DFT results

CoMn2As3 in R-3m, #166
functional: DFT (r2SCAN)
atomic volume: 16.3 Å³ per atom